First-principles data

Within DFT (r2SCAN), cubic GaCu6Y12 (space group No. 204) is found to have an orbital-resolved DOS at E_F for Y 4d (eV⁻¹ per Y atom) of 0.49, an orbital-resolved DOS at E_F for Cu 3d (eV⁻¹ per Cu atom) of 0.068, an orbital-resolved DOS at E_F for Ga 4s (eV⁻¹ per Ga atom) of 0.020 and an orbital-resolved DOS at E_F for Ga 4p (eV⁻¹ per Ga atom) of 0.18.
triclinic AmTeO5 (space group No. 2) was studied in DFT (r2SCAN), where its calculated band gap E_g equals 0.66 eV.
Within DFT (r2SCAN), tetragonal AgNiLa2C (space group No. 123) is found to have a number of 5d electrons per lanthanum atom in filled states of 2.2, an occupied La 5d band center relative to the Fermi level of -2.24 eV, a number of 4f electrons per lanthanum atom in filled states of 0.2, an occupied La 4f band center relative to the Fermi level of -2.07 eV, a number of 3d electrons per nickel atom in filled states of 8.6 and an occupied Ni 3d band center relative to the Fermi level of -2.49 eV.
Sc5BS4 (space group I4/m) was studied in hybrid DFT (HSE06), where its calculated band gap E_g equals 0.00 eV.